formula & symmetry & case & functional & result \\
\hline
Ge2Sn3 & R3m & +1.5% biaxial strain in the (0001) plane & hybrid DFT (HSE06) & energy relative to the unstrained cell 5.354 meV/atom; mean in-plane stress, positive in tension 1.560 GPa \\
Ge$_4$As$_7$N & R3 & - & DFT (r2SCAN) & density of states within about 0.4 eV of the Fermi level 0.350 states/eV per atom \\